An ultrathin sheet of BN (boron nitride) was studied in PBEsol+D3(BJ), where its electron affinity (EA) equals 1.24 eV.

An ultrathin sheet of Bi2Sb4Te9 (+2% biaxial strain in its plane) was studied in HSE06@PBE, where its electron affinity (EA) equals 4.54 eV.

Within rev-vdW-DF2, an ultrathin sheet of ordered Sn0.5Ge0.5Se (remark: doubtful) is found to have an electron affinity (EA) of 3.88 eV.

An ultrathin sheet of ordered MoS1.5Se0.5 was studied in PBE0@PBE (remark: doubtful), where its electron affinity (EA) equals 3.15 eV.